DFT results

Task: estimate the r2SCAN result for (111) cleavage through a layer of substitutional Bi on Si sites in Si (Fd-3m, cubic) (Bi areal density 1.95 nm⁻², i.e. 1 per 4 in-plane primitive cells, uncharged cell, interlayer spacing 2.36 Å at the cut) (remark: on a k-mesh that may miss the band edges).
Answer: theoretical bandgap at a rigid opening displacement of 2.2 Å 0.25 eV